* TaRuRhNi (Pmmm), Pt substituting for Ru, 1 in 8: DFT (PBEsol) substitutional energy -0.95 eV
* GeSbTe3 (R-3), sheet, 2 layers: rVV10 cleavage energy 0.41 J m-2
* Ca2ZnNBi (P4/mmm): DFT (PBEsol) unit cell dimension a 4.982 angstrom, length of lattice vector c 4.053 angstrom, volumetric mass density 6.083 g/cc, average nearest-neighbor distance 2.449 angstrom, mean Bi–neighbor distance (12 nearest neighbors) 3.315 angstrom
* Au2RhSr8 (C2/m): BEEF-vdW electronic DOS in a window of about ±0.4 eV centered on the Fermi energy 0.738 states/eV per atom
* V4W5 (C2/m): optB88-vdW calculated energy band gap 0.00 eV
* ZnCuPd3(001) (Cmcm), slab thickness = 6.1 Å: DFT (PBEsol) work function φ 5.06 eV
* PbK2SeTe(010) (P2_1/m), slab thickness = 9.0 Å: DFT (r2SCAN) surface formation energy 0.16 J m-2
* IrRhPd (P-3m1), (10-10) surface, 9.4 Å film: DFT (PBEsol) electronic DOS in a window of about ±0.2 eV centered on the Fermi energy 1.456 states/eV per atom
* ZnIrCrTi (F-43m): MACE-MPA-0 (machine-learned potential) (remark: without LO-TO splitting) top zone-centre optical mode 240 cm^-1
* iron(III) arsenate (FeAsO4) (Pmn2_1), Pb substitutional on Fe (PbFe), 1 out of 4: DFT (PBEsol) (remark: not the ground state) unit cell dimension a 6.080 angstrom, cell parameter along the b axis 5.050 angstrom, length of lattice vector c 4.972 angstrom, average distance from the dopant site to its 6 nearest neighbors 2.438 angstrom, relative change in mean atomic volume 12.96 %
* Al3CuNb2 (P6_3/mmc): HISS bulk modulus B_0 169 GPa
* Al3RhRu2 (P-3m1): hybrid DFT (HSE06) electronic DOS in a window of about ±0.4 eV centered on the Fermi energy 0.298 states/eV per atom